First-principles data

r2SCAN+rVV10 run on Ga2TeSe [R3m] finished: volume = 27.5 Å³/atom